Simulation summary

When Mn migration by the interstitial mechanism in bixbyite In2O3 (space group Ia-3) (path: the lowest for long-range travel, charge +3) is calculated with DFT-r2SCAN (remark: depends on the cell's size; a rival form or path lies close; the supercell may bias an open shell's anisotropy; not checked against measurements), the lowest eigenvalue of the saddle-point elastic dipole tensor relative to the orientation-averaged ground state (positive for lattice expansion) is 3.9 eV, the intermediate principal component of the activation elastic dipole, saddle point minus orientation-averaged ground state (positive if it expands the crystal) is 6.3 eV and the ΔP_max, largest principal elastic dipole of the transition state after subtracting the orientation-averaged ground-state dipole (positive for dilatation of the crystal) is 6.8 eV. When Cᵢ migration in alpha-quartz GeO₂ (space group P3₁21) (path: the lowest for long-range travel along one line, charge 0) is calculated with DFT-r2SCAN (remark: a rival form or path lies close; not checked against measurements), the lowest eigenvalue of the saddle-point elastic dipole tensor relative to the orientation-averaged ground state (positive for lattice expansion) is -12.9 eV, the intermediate principal component of the activation elastic dipole, saddle point minus orientation-averaged ground state (positive if it expands the crystal) is 4.7 eV and the ΔP_max, largest principal elastic dipole of the transition state after subtracting the orientation-averaged ground-state dipole (positive for dilatation of the crystal) is 6.7 eV. We ran DFT-PBEsol on Gaᵢ migration in anatase TiO₂ (space group I4₁/amd) (path: the lowest for long-range travel, charge +3) (remark: not checked against measurements) and found that its lowest eigenvalue of the saddle-point elastic dipole tensor relative to the orientation-averaged ground state (positive for lattice expansion) is -6.2 eV, its intermediate principal component of the activation elastic dipole, saddle point minus orientation-averaged ground state (positive if it expands the crystal) is 1.0 eV and its ΔP_max, largest principal elastic dipole of the transition state after subtracting the orientation-averaged ground-state dipole (positive for dilatation of the crystal) is 4.1 eV. When N migration by the interstitial mechanism in hcp Ru (space group P63/mmc) (path: the lowest for long-range travel along one line) is calculated with DFT-PBEsol (remark: a rival form or path lies close; this method missed its lab check), the lowest eigenvalue of the saddle-point elastic dipole tensor relative to the orientation-averaged ground state (positive for lattice expansion) is -7.8 eV, the intermediate principal component of the activation elastic dipole, saddle point minus orientation-averaged ground state (positive if it expands the crystal) is 10.1 eV and the ΔP_max, largest principal elastic dipole of the transition state after subtracting the orientation-averaged ground-state dipole (positive for dilatation of the crystal) is 10.1 eV.